DD-r2SCANH gives AtF3 in Cmcm a calculated band gap of 4.3 eV.
DFT (PBEsol) gives Al$_{3}$GaN$_{2}$As$_{2}$ in P3m1 a density of states within about 0.2 eV of the Fermi level of 0.088 states/eV per atom.